Calculated properties

ZnLi2SiS2Te2 (C2, monoclinic) by PET-MAD-S 1.6+D3(BJ) (machine-learned potential) → shear modulus (Hill average) 20.45 GPa, Young's modulus (Hill average) 52.68 GPa, highest zone-centre vibration of the computed cell 505.0 cm⁻¹, Poisson's ratio (Hill average) 0.288, longitudinal speed of sound in a polycrystal 4.206 km/s, transverse speed of sound in a polycrystal 2.295 km/s
ordered CaPd2Sn0.5Si1.5 (P-4m2, tetragonal), arsenic-for-tin substitution, substitution level 1/4 by DFT-r2SCAN → density of states within about 0.4 eV of the Fermi level 0.450 states/eV per atom
ordered Mg0.5Cd0.25Zn0.25S (P3m1, trigonal), neutral sulfur vacancy (site 4 of 8), 48-site supercell by DFT-PBEsol → mean outward shift of the defect site's first shell of neighbours -0.168 Å, largest shift of a host atom 0.927 Å
Zn6CaSr5(0 1 0) slab (Cmmm, orthorhombic), slab thickness = 8.0 Å by DFT-HSE06 → calculated band gap 0.00 eV
ZnSnSe2 (P63mc, hexagonal), two-dimensional crystal, layer count 2 by HSE06+D3(BJ) (remark: doubtful) → ionization potential 6.70 eV
Ta2SrBa3O9 (P-3m1, trigonal), nickel-for-tantalum substitution, substitution level 1/4 by DFT-PBEsol → net spin moment of the cell 1 μB, largest spin moment on one atom 0.167 μB
Si (silicon) (Ia-3, cubic), substitutional tungsten, substitution level 1/64 by SCAN+rVV10 (remark: doubtful: it includes the strain energy of another functional's geometry) → substitution energy 2.90 eV
Cu3Ag7(1 1 0) slab (P4mm, tetragonal), slab thickness = 8.0 Å by DFT-PBEsol → surface energy 1.24 J/m²
Hf2Zr2Al3 (P6/mmm), Ta substituting for Zr, 1 in 12 by DFT-r2SCAN → density of states within about 0.4 eV of the Fermi level 0.516 states/eV per atom
CrW4Ta3 (P4/mmm, tetragonal), manganese-for-chromium substitution, substitution level 1/4 by DFT-HSE06 → density of states within about 0.4 eV of the Fermi level 0.445 states/eV per atom
SnPb4SeTe4 (R-3m, rhombohedral) by PET-OMat-S (machine-learned potential) → elastic constant C44 32.48 GPa, Poisson's ratio (Hill average) 0.287, longitudinal speed of sound in a polycrystal 2.913 km/s, transverse speed of sound in a polycrystal 1.593 km/s, elastic Debye temperature 163.5 K
Sn2Ru3Sc(10-10) slab (P-3m1, trigonal), slab thickness = 7.8 Å by DFT-PBEsol → surface energy 2.18 J/m²